First-principles data

CdMnS₂(112̄0) slab [R3m, No. 160], 6.1 Å film
functional: DFT-PBE
remark: not the ground state
conduction band minimum below the vacuum level: 4.4 eV

FeSb₂(001) slab [Pnnm, No. 58], 7.8 Å film
functional: WC
remark: doubtful
electronic density of states near the Fermi level (within about 0.2 eV): 0.870 states/eV per atom

HfTaS₃Se [P3m1, No. 156], neutral hydrogen interstitial, 24-atom cell, from the pure elements
functional: PET-OMat-S (machine-learned potential)
remark: doubtful: it includes the strain energy of another functional's geometry
energy of formation: 0.3 eV

Ga₂AlAs₃(010) slab [Cmc2₁, No. 36], 10.4 Å film
functional: HSE06@PBE
computed smallest valence-to-conduction band gap at the same k-point: 1.900 eV

NbC(112̄0) slab [P6₃/mmc, No. 194], 7.8 Å film
functional: PET-OMAD-S (machine-learned potential)
surface energy σ: 3.1 J/m2
experimental value: NbC (Fm-3m): mean surface energy = 2.35 J/m²

Pt₃Se₄Te₂ [P3m1, No. 156], substitutional hafnium on the platinum site (site 2 of 3), 1 in 12
functional: PBE+D3(BJ)
a: 3.865 Å
lattice constant c: 15.03 Å
mean dopant–neighbour distance over the 6 closest atoms: 2.765 Å
lattice volume change on a per-atom basis: 2.336 %

hexagonal Ge2Bi2Te5 [P-3m1], neutral Te vacancy (next to 6 Ge), 36-atom cell
functional: rev-vdW-DF2
computed energy gap between occupied and unoccupied states: 0.000 eV

IrPt(010) slab [Pmmn, No. 59], 7.7 Å film
functional: MACE-MPA-0 (machine-learned potential)
surface energy σ: 2.4 J/m2

LiBiO₃(112̄0) slab [R3̄c, No. 167], 8.2 Å film
functional: TPSS
conduction band minimum below the vacuum level: 7.0 eV

SnSiO₄(010) slab [Cmmm, No. 65], 9.7 Å film
functional: PBE0@PBE
conduction band minimum below the vacuum level: 4.8 eV

SiMoN2H4 [Amm2], sheet, 1 layer
functional: PET-OMAD-S (machine-learned potential)
remark: doubtful: it includes the strain energy of another functional's geometry
formation energy per atom: 0.0 eV atom⁻¹

SrCaSi4 [P2/c]
functional: DFT-PBEsol
average volume per atom: 21 Å³ per atom

Sr₂Ca₂Sb₂O [Imm2, No. 44], neutral strontium vacancy defect (10-fold site), 35-atom cell
functional: DFT-PBE
remark: doubtful: the moment doesn't fit the electron count, so bands are partly filled on this k-mesh
net spin magnetic moment per cell: 0.748 Bohr magnetons
largest local magnetic moment (spin contribution): 0.112 Bohr magnetons

2H-Si(0001) slab, 15.9 Å film, hydrogen-capped
functional: HSE06@PBE
ionisation energy: 4.8 eV

PbSnTe2 [P-1], neutral Sn-on-Pb antisite, 32-atom cell, from the pure elements
functional: DFT-PBE
energy of formation: 0.3 eV

WMoS₂Se₂ [P6̄m2, No. 187], neutral molybdenum on the tungsten site, 24-atom cell, from the pure elements
functional: DFT (LDA)
remark: doubtful: it includes the strain energy of another functional's geometry
energy of formation: -0.5 eV